Calculated properties

| Crystal | Symmetry | Theory | Kurtz–Perry effective second-harmonic generation coefficient dKP [pm/V] | Largest nonlinear optical coefficient d with fundamental and second harmonic polarised in the same direction [pm/V] | Miller's rule coefficient Δ [pm/V] |
|---|---|---|---|---|---|
| Ba3Lu4O9 | R32 | DFT-r2SCAN | 0.13 | 0.19 | 0.005 |